Calculations on Sr2HgF6 in Immm with DFT-r2SCAN yield a Sr-site V$_{zz}$ of -0.42 ×10²¹ V/m², a Sr quadrupolar asymmetry parameter η$_{Q}$ of 0.06, a magnitude of the Sr quadrupole coupling constant of 3.11 MHz and a highest zero-field quadrupole resonance frequency of the Sr nuclei of 0.518 MHz.